First-principles data

r²SCAN+rVV10 predicts that an adsorbed Co monomer on a pseudomorphic Pt double layer on Ru(0001) (remark: the adatom is metastable, as it's lower once it enters or rearranges the surface; the added element's arrangement is assumed) has a distance to the closest Pt atom at the energetically most favorable site of 2.43 Å, an adsorption height at the most stable site, measured from the clean surface's topmost atom of 1.92 Å, a q_Bader at the most stable adsorption site of 0.67 e and an absolute Hirshfeld spin moment of the adatom at its most stable site of 2.47 Bohr magnetons.

GGA-PBEsol predicts that a single Ti atom adsorbed on the Pt(111) surface at a biaxial tensile strain of 1.5% has a shortest interatomic distance to Pt at the top of the lowest hopping barrier of 2.26 Å, an elevation above the unadsorbed surface's outermost atom at the activated state of the easiest hop of 1.59 Å, a Bader partial charge at the lowest-barrier hop's transition state of 1.35 e and an abs(μ_spin) on the adatom (Hirshfeld, easiest-hop saddle) of 0.00 Bohr magnetons.